calcium tin telluride (CaSn$_3$Te$_4$) (I4/mmm) was studied in r2SCAN+rVV10 shifted to the HSE06 gap, where its n(E ⊥ c) at 589 nm equals 3.14 and its n (E ∥ c, λ = 589 nm) equals 3.71.

Within r2SCAN+U shifted to the HSE06 gap, ZnFeP$_2$O$_7$ (P2$_1$/c) is found to have a refractive index (589 nm, 38° from c) of 1.71, a principal refractive index at 589 nm (16° from a) of 1.74 and a real part of the refractive index for E ∥ b at 589 nm of 1.74.